First-principles data

According to r²SCAN+rVV10, BaAg2SiSTe3 (space group Cm) has a volume of 29 Å³/atom.